{"formula": "clean m-HfO2(-111)", "case": "surface Hf atom (bonded to 6 O, and to Se of the adsorbate; 1.3 Å below the adsorbate-free surface's top heavy atom; one of 2 alike) beside reacted H2Se (split into HSe (on Hf) and H (on O)), surface concentration Γ = 0.76 nm⁻²", "xc": "r2SCAN+rVV10", "remark": "other products may be lower", "smallest bond length d(Hf–O) [Å]": 2.05, "longest Hf–O bond [Å]": 2.21, "Hf–Se(ads) bond length [Å]": 2.79}